DFT results

crystal & space group & system & method & remark & result \\
\hline
LaFeSi & P4/nmm, #129 & uniaxial strain ∥ [110]: -0.5% & DFT-PBE & - & density of states within about 0.2 eV of the Fermi level 0.955 states/eV per atom; energy relative to the unstrained cell 0.285 meV/atom; uniaxial stress, positive in tension -0.847 GPa \\
W$_{4}$GaSe$_{8}$ & F$\bar{4}$3m, #216 & - & DFT-PBEsol & doubtful & density of states within about 0.4 eV of the Fermi level 0.383 states/eV per atom \\
Hf$_{2}$NbMoSi$_{4}$ & Pmmm, #47 & - & TPSS & - & density of states within about 0.2 eV of the Fermi level 0.629 states/eV per atom \\
Co$_{2}$PBr & P$\bar{6}$m2, #187 & -1% biaxial strain parallel to (0001) & MACE-MPA-0 (machine-learned potential) & - & volume 15 Å³/atom \\